When AsNbS6Sr (P312) is calculated with DFT-LDA, the mean atomic volume is 22.8 Å³ per atom. We ran GGA-PBE on HfSi2O6 (C222) and found that its mean atomic volume is 17.3 Å³ per atom. We ran GGA-PBEsol on MgPb3ZnTe5 (Cm) and found that its mean atomic volume is 31.2 Å³ per atom. We ran rVV10 on Al3B4N7 (Cm) (at 4 GPa) and found that its mean atomic volume is 10.2 Å³ per atom.